Simulation summary

1. Zn4Se2TeS [I-42m], (100) surface, 8.5 Å film: r2SCAN ionization potential (IP) 4.7 eV
2. lithium niobate-type zinc metagermanate, (11-20) surface plane, thickness t = 10.1 Å: PBEsol+D3 ionization potential (IP) 7.0 eV
3. Na2ZnHfO4 [C2/m], (010) surface, 4.7 Å film: r2SCAN ionization potential (IP) 4.1 eV
4. tungsten dioxide (WO$_{2}$) [P6$_{3}$/mmc], isolated sheet, 2-layer slab: PBE ionization potential (IP) 6.3 eV
5. Mg$_{5}$ZnO$_{6}$ [Cmmm], (010) surface plane, thickness t = 6.3 Å: PBEsol ionization potential (IP) 4.4 eV
6. InGaSSe [R3m], isolated sheet, 2-layer slab: rSCAN (remark: doubtful) ionization potential (IP) 6.5 eV
7. zirconium titanate (ZrTiO$_{4}$) [Pmn2$_{1}$], (100) surface plane, thickness t = 3.9 Å: vdW-DF-C09 ionization potential (IP) 7.4 eV
8. wurtzite InAs [P63mc], (10-10) surface, 7.6 Å film: RPBE ionization potential (IP) 4.8 eV [experimental value: InAs (F-43m): ionisation energy 5.3 eV (photoemission threshold)]
9. aluminum arsenide (AlAs), (110) surface plane, thickness t = 6.1 Å: PW91 ionization potential (IP) 5.4 eV [experimental value: AlAs (F-43m): ionisation energy 6 eV]
10. GaAlN2 [P3m1], (11-20) surface, 6.3 Å film: PBEsol+D3(BJ) ionization potential (IP) 5.9 eV
11. cubic BAs [F-43m], (110) surface, 15.3 Å film: PBE+D3 ionization potential (IP) 5.1 eV
12. scandium(III) telluride (Sc$_{2}$Te$_{3}$) [R-3m], isolated sheet, 1-layer: LDA ionization potential (IP) 5.4 eV
13. Sc$_{2}$GaN$_{3}$ [P-3m1], (10-10) surface plane, thickness t = 10.8 Å: PBEsol ionization potential (IP) 4.4 eV
14. In$_{2}$ScAlN$_{4}$ [Cm], (010) surface plane, thickness t = 5.2 Å: r2SCAN ionization potential (IP) 4.8 eV
15. SnGe2Te3 [Cm], (010) surface, 6.5 Å film: PW91 ionization potential (IP) 4.6 eV
16. MgCdSe2 [P3m1], (11-20) surface, 8.6 Å film: PBE ionization potential (IP) 6.1 eV
17. YScInN3 [Imm2], (010) surface, 4.7 Å film: optB88-vdW ionization potential (IP) 4.1 eV
18. Bi2SSeTe [R3m], nanosheet, 1 ML: PBE+D3(BJ) (remark: doubtful) ionization potential (IP) 5.9 eV
19. BiSbTe$_{3}$ [Cm], isolated sheet, 2-layer slab: PBE+D3(BJ) ionization potential (IP) 4.8 eV
20. rutile GeO2 [P42/mnm], (100) surface, 8.9 Å film: PBEsol ionization potential (IP) 8.4 eV
21. antifluorite magnesium germanide [Fm-3m], (111) surface plane, thickness t = 3.7 Å: rSCAN ionization potential (IP) 3.7 eV
22. Cd$_{3}$Zn$_{2}$S$_{3}$Se$_{2}$ [R3m], (11-20) surface plane, thickness t = 6.1 Å: PBE ionization potential (IP) 5.8 eV
23. Cd$_{4}$ZnTe$_{5}$ [Imm2], (100) surface plane, thickness t = 4.6 Å: PBE ionization potential (IP) 5.4 eV
24. Sc$_{2}$Ge$_{2}$S$_{5}$ [P-3m1], isolated sheet, 1-layer: rev-vdW-DF2 ionization potential (IP) 6.2 eV
25. CaBe2As2 [P-3m1], (11-20) surface, 3.9 Å film: WC ionization potential (IP) 4.5 eV
26. scandia (Sc$_{2}$O$_{3}$) [C2/m], (100) surface plane, thickness t = 16.9 Å: PW91 ionization potential (IP) 6.6 eV
27. lithium gallium telluride (LiGaTe$_{2}$), film, in (11-20) orientation,, approximately 11 Å thick, indexed in the ordered unit cell, with Se on the outermost Te sites: HSEsol ionization potential (IP) 5.8 eV
28. hafnium disulfide (HfS$_{2}$) [P6$_{3}$mc], isolated sheet, 4-layer slab: PBE+D3(BJ) (remark: doubtful) ionization potential (IP) 6.2 eV
29. GeSb$_{2}$Se$_{2}$Te$_{2}$ [R3m], isolated sheet, 2-layer slab: HSE06 (remark: doubtful: the step to a band edge, which was taken from another method's bands, may not hold here) ionization potential (IP) 4.8 eV
30. tetragonal germanium disulfide [I-42d], (110) surface plane, thickness t = 11.8 Å: PBEsol ionization potential (IP) 6.6 eV
31. TlGaSeTe [R3m], isolated sheet, 1-layer: rev-vdW-DF2 (remark: doubtful) ionization potential (IP) 5.3 eV
32. InGaAsSb [P3m1], (11-20) surface, 10.7 Å film: PBEsol ionization potential (IP) 4.8 eV